HSE06 gives a N vacancy defect (v_N) in 2H-aluminum nitride (charge -2, spin 1/2, about Cs symmetry, nucleus: Al with 3 N at 1.95 to 1.96 Å, 2.69 Å from the atom with the most spin, mean of 2 alike) (remark: the isotropic part lacks core polarization) a smallest-magnitude principal value of the ²⁷Al hyperfine tensor of 284 MHz, an aluminum-27 A-tensor principal value ranked second by magnitude of 305 MHz and an aluminum-27 A-tensor principal value with the largest magnitude of 355 MHz.
HSE06 predicts that the C–N complex (C_O–N_O) in corundum (alumina) (charge 0, spin 1/2, about C1 symmetry, nucleus: Al with 5 O at 1.86 to 2.02 Å and 1 C at 1.94 Å, 1.94 Å from the atom with the most spin) (remark: the isotropic part lacks core polarization) has a smallest-magnitude principal value of the ²⁷Al hyperfine tensor of -25.5 MHz, an aluminum-27 A-tensor principal value ranked second by magnitude of -29.6 MHz and an aluminum-27 A-tensor principal value with the largest magnitude of -30.8 MHz.